Relaxed structures from a DFT study of MoF6 adsorbed on Mo/N-terminated β-Mo2N(001)

They can include metastable forms and reference structures, such as a clean host or a free molecule. Learned potentials proposed many of the starting structures, and made any amorphous part.

A slab (F6Mo73N36, net moment 1.6 μB), relaxed in rev-vdW-DF2 with the first 72 atoms held:
115
Lattice="12.0037 0 0 -3.0009 9.0027 0 0 0 27.5" pbc="T T F"
Mo 1.511 1.5 6
Mo 7.512 1.5 6
Mo -1.49 4.501 6
Mo 4.511 4.501 6
Mo 1.51 7.502 6
Mo 7.512 7.502 6
N 0.01 0 6.094
N 6.012 0 6.094
N 3.011 3.001 6.094
N 9.013 3.001 6.094
N 0.01 6.002 6.094
N 6.012 6.002 6.094
Mo 4.511 1.5 6.189
Mo 10.513 1.5 6.189
Mo 1.511 4.501 6.189
Mo 7.512 4.501 6.189
Mo -1.49 7.502 6.189
Mo 4.511 7.502 6.189
Mo 3.011 0 7.997
Mo 9.013 0 7.997
Mo 0.01 3.001 7.997
Mo 6.012 3.001 7.997
Mo 3.011 6.002 7.997
Mo 9.013 6.002 7.997
N 1.511 1.5 8.091
N 7.512 1.5 8.091
N -1.49 4.501 8.091
N 4.511 4.501 8.091
N 1.51 7.502 8.091
N 7.512 7.502 8.091
Mo 0.01 0 8.185
Mo 6.012 0 8.185
Mo 3.011 3.001 8.185
Mo 9.013 3.001 8.185
Mo 0.01 6.002 8.185
Mo 6.012 6.002 8.185
Mo 4.511 1.5 9.993
Mo 10.513 1.5 9.993
Mo 1.511 4.501 9.993
Mo 7.512 4.501 9.993
Mo -1.49 7.502 9.993
Mo 4.511 7.502 9.993
N 3.011 0 10.088
N 9.013 0 10.088
N 0.01 3.001 10.088
N 6.012 3.001 10.088
N 3.011 6.002 10.088
N 9.013 6.002 10.088
Mo 1.511 1.5 10.182
Mo 7.512 1.5 10.182
Mo -1.49 4.501 10.182
Mo 4.511 4.501 10.182
Mo 1.51 7.502 10.182
Mo 7.512 7.502 10.182
Mo 0.01 0 11.99
Mo 6.012 0 11.99
Mo 3.011 3.001 11.99
Mo 9.013 3.001 11.99
Mo 0.01 6.002 11.99
Mo 6.012 6.002 11.99
N 4.511 1.5 12.084
N 10.513 1.5 12.084
N 1.511 4.501 12.084
N 7.512 4.501 12.084
N -1.49 7.502 12.084
N 4.511 7.502 12.084
Mo 3.011 0 12.178
Mo 9.013 0 12.178
Mo 0.01 3.001 12.178
Mo 6.012 3.001 12.178
Mo 3.011 6.002 12.178
Mo 9.013 6.002 12.178
N 0.013 0 14.029
N 9.009 3.001 14.029
N 6.009 0 14.059
Mo 1.498 1.487 14.146
Mo 7.525 1.514 14.145
N 3.013 3.002 14.059
Mo 10.505 4.488 14.125
N 0.015 6 14.054
N 6.007 6.005 14.054
Mo 7.52 7.516 14.124
Mo 4.511 4.503 14.162
Mo 1.509 7.501 14.162
Mo 4.511 1.5 14.263
Mo 10.513 1.501 14.257
Mo 1.521 4.507 14.264
Mo 7.523 4.501 14.273
Mo -1.501 7.503 14.273
Mo 4.501 7.497 14.264
Mo 3.017 0.008 15.97
Mo 9.026 0.008 16.004
Mo -0.004 2.993 16.004
Mo 6.004 2.993 15.97
Mo 0.023 6.04 16.043
Mo 3.011 6.001 15.962
Mo 5.999 5.963 16.043
Mo 9.013 6.002 15.956
Mo 11.983 0.025 16.116
Mo 3.039 3.011 16.051
Mo 9.043 2.977 16.116
Mo 2.984 8.992 16.051
N -1.487 4.542 16.234
N 7.509 7.463 16.234
N 1.548 1.494 16.263
N 7.475 1.507 16.263
N 4.504 4.504 16.351
N 1.518 7.499 16.351
F 9.146 0.048 18.064
F -0.121 2.952 18.064
F 11.894 0.025 18.201
F 9.133 2.977 18.2
Mo 10.513 1.501 18.67
F 9.311 1.315 20.105
F -0.288 1.689 20.105
